{"formula": "Nb substitutional at the Mo site of freestanding single-layer 2H-MoSe2", "xc": "r2SCAN+rVV10", "remark": "not checked against measurements", "zero-charge formation energy from bcc Nb and bcc Mo metals [eV]": -0.48}
{"formula": "zinc blende GaN with Mg on 6.25% of the cation sites and compensating vacancies on 2.08% of the N sites", "case": "stress-free, one quasi-random Ga45Mg3N47 cell", "xc": "r2SCAN+rVV10", "cell volume normalised by the number of cation sites [Å3]": 22.95}
{"formula": "β-Si3N4(0001) with 6.0 NH2/nm² and 6.0 NH/nm²", "case": "band of the rock of CH3 bonded to N (mixed with the antisymmetric deformation of CH3 bonded to N; the highest in wavenumber of 4 such; one mode per cell) at the reacting site after the step N-H* + SiMe3(NMe2) → N-SiMe2(NMe2)* + CH4, in-plane cell area of 1.5 nm²", "xc": "PBEsol", "remark": "not checked against measurements; the product may have lower forms", "out-of-plane IR intensity per cell [km/mol]": 13}
{"formula": "Mo-terminated A15 Mo3Al(001) / 2.7 O atoms per nm² / AlMo2-terminated A15 Mo3Al(001) junction", "case": "bottom layer named first, in-plane close-packed directions parallel", "xc": "r²SCAN", "remark": "an idealized interface", "net Bader charge of the O normalized to interface area [e/nm²]": -3.9}
{"formula": "Me2AlCl on bare Cu2O(111)", "case": "associative (non-dissociative) adsorption at 0.81 nm⁻²", "xc": "r2SCAN+rVV10", "remark": "the surface is metastable, as it has a lower form; at best metastable, as a reacted form is lower in r2SCAN+rVV10", "maximum change in C–H bond length upon adsorption [Å]": 0.029}
{"formula": "gaseous ReH", "case": "name: rhenium monohydride", "xc": "binary-encounter-Bethe (BEB) theory on Hartree-Fock orbitals with an ωB97M-V threshold", "remark": "not checked against measurements; Hartree-Fock's electronic state may differ from DFT's", "Maxwell-averaged electron ionisation rate coefficient ⟨σv⟩ at Te = 2 eV [m³/s]": 6.3e-16, "Maxwell-averaged electron ionisation rate coefficient ⟨σv⟩ at Te = 3 eV [m³/s]": 3.4e-15, "Maxwell-averaged electron ionisation rate coefficient ⟨σv⟩ at Te = 5 eV [m³/s]": 1.6e-14, "Maxwell-averaged electron ionisation rate coefficient ⟨σv⟩ at Te = 10 eV [m³/s]": 6e-14}
{"formula": "4H-SiC(0001) with bilayer steps and an adsorbed H layer", "case": "reaction SiHCl(g) + H* → SiH2Cl* (insertion in a surface bond) at a surface C atom at a step's edge, A = 2.62 nm² per surface cell", "xc": "r2SCAN+rVV10", "R(Si-C) in the transition-state geometry, new bond [Å]": 2.47, "R(Si-H) in the transition-state geometry, new bond [Å]": 1.51, "d(C–H) at the TS (bond cleaved) [Å]": 1.70, "lower-bound estimate of the transition structure's imaginary frequency [cm⁻¹]": 1072}
{"formula": "zinc-blende BP", "sg": "F-43m", "case": "interstitial H, charge +1, no free-carrier scattering, 1e20 defects/cm³", "xc": "r2SCAN + T-matrix and Boltzmann transport", "remark": "this method missed its lab check on dopants that give free carriers; rough, as an atom is too loosely held to be harmonic; its structure depends on the supercell's size", "mean phonon-defect scattering rate τ⁻¹ at a frequency of 1.5 THz [ns⁻¹]": 0.061, "mean phonon-defect scattering rate τ⁻¹ at a frequency of 2 THz [ns⁻¹]": 0.22, "mean phonon-defect scattering rate τ⁻¹ at a frequency of 3 THz [ns⁻¹]": 2.6, "mean phonon-defect scattering rate τ⁻¹ at a frequency of 4 THz [ns⁻¹]": 16, "mean phonon-defect scattering rate τ⁻¹ at a frequency of 6 THz [ns⁻¹]": 83, "mean phonon-defect scattering rate τ⁻¹ at a frequency of 8 THz [ns⁻¹]": 56}
{"formula": "an interstitial N2 molecule in amorphous In-Ga-Zn oxide (In:Ga:Zn = 1:4:1)", "case": "at a site beside a void where it rests at charge 0 as an N2 molecule, with N bonded to no metal, and N bonded to no metal, Fermi level at the conduction band minimum, against N2 gas", "xc": "HSE06 (relaxed in HSE06)", "remark": "a learned potential made the glass; not checked against measurements; without dispersion; one site in one model", "formation energy in charge state 0 [eV]": 1.92}
{"formula": "3-atom Pt cluster on clean W2N(001) in the tetragonal β-Mo2N structure type", "case": "without surface reaction", "xc": "RPBE", "remark": "the same calculation in r2SCAN+rVV10 missed its lab check; a much lower form may have been missed; rests on an intact structure that is metastable against reacting with the surface; the surface is metastable, as it has a lower form; the flat form isn't level", "energy of the heaped or upright form less the flat-lying form [eV]": 3.13}
{"formula": "the reaction CH2CH* + O* → C2H2* + OH* on Ni(111)", "xc": "r2SCAN+rVV10//rev-vdW-DF2", "remark": "the same calculation in rev-vdW-DF2 missed its lab check", "activation energy relative to the separately adsorbed reactants [eV]": 0.98}
{"formula": "elementary step CCHCH2CCCH2CH2CO* + O* → CCHCHCCCH2CH2CO* + OH* on Ir(211)", "xc": "optB88-vdW//rev-vdW-DF2", "remark": "not checked against measurements", "reaction energy at infinite separation of the adsorbed species [eV]": -0.32}
{"formula": "hydroxylated monoclinic HfO2(-111), with 2.3 terminal OH and 2.3 bridging OH per nm²", "case": "Hf atom (in C9H24HfN3; bonded to 3 N, and to 2 O of the surface) of the adsorbed product of the step O-H* + Hf(NEtMe)4 → O-Hf(NEtMe)3* + HNEtMe, coverage 0.76 per nm²", "xc": "PBEsol ΔSCF on r2SCAN+rVV10 geometries", "remark": "not checked against measurements; the product may have lower forms; less sure for a transition metal in a compound", "hafnium 4f7/2 photoemission binding-energy shift ΔEb, referenced to Hf bound to 4 N in tetrakis(ethylmethylamino)hafnium gas [eV]": 0.46}
{"formula": "C6* chain scission to 2 CCC* on Mo(321)", "case": "chain-C6: a chain of bare carbon atoms", "xc": "RPBE//rev-vdW-DF2", "ETS − EIS, with the adsorbed reactant as initial state [eV]": 0.93}
{"formula": "tungsten (110) surface with an ordered (2×1) oxygen adlayer in three-fold hollows at half-monolayer coverage", "case": "reaction aniline → C6H6N* + H* (by C-H scission, with the H going to the surface's O), A = 1.13 nm² per cell", "xc": "r2SCAN+rVV10", "r(H–O) for the bond formed, product structure [Å]": 0.97}
{"formula": "OH-terminated amorphous SiO2 (4.1 OH nm⁻²)", "case": "reaction O-H* + Ru(tmm)(CO)3 → O-Ru(CO)3(tmm·H)* (Ru(tmm)(CO)3 = tricarbonyl(trimethylenemethane)ruthenium) at a full inhibitor layer of butylphosphonic acid (bound by BuPO3H2 + OH* → PC4H10O3* + H2O; 3.4 per nm²), less one molecule per cell,, A = 1.45 nm² per cell", "xc": "ωB97M-V//r2SCAN+rVV10", "remark": "not checked against measurements; one patch of a glass that a learned potential made; the slab has a lower form", "transition-state energy relative to the separated reactants [eV]": 0.99, "surface reaction barrier starting from the adsorbed state [eV]": 1.80, "ETS(inhibited) − ETS(uninhibited), each at its best site [eV]": 0.86, "reaction energy to the adsorbed products, relative to the separated reactants [eV]": -0.14}